We ran GGA-PBEsol on tetragonal Ni3Mo2Al [No. 123] and found that its density of electronic states g(E) within roughly 0.2 eV on either side of the Fermi level is 0.816 states/eV per atom, its arithmetic mean of the Voigt and Reuss shear moduli is 107.8 GPa, its isotropic Young's modulus in the Voigt–Reuss–Hill (VRH) scheme is 279.6 GPa, its elastic stiffness coefficient c11 is 393.3 GPa, its elastic stiffness coefficient c12 is 123.7 GPa and its elastic stiffness coefficient c13 is 184.6 GPa.